Computed values

Within DFT-PBE, TiNbGe4 (F222) is found to have a density of states within about 0.2 eV of the Fermi level of 0.356 states/eV per atom.